Computed values

Within OFR2, La2Zn2Al3 (space group P2_1/m) is found to have an average DOS within approximately ±0.4 eV of the Fermi level of 0.549 states/eV per atom.

Within r²SCAN+rVV10, a neutral ruthenium monovacancy in RuNiCu2Al4 (space group Amm2) (supercell size: 32 atoms) is found to have an average DOS within approximately ±0.4 eV of the Fermi level of 0.287 states/eV per atom.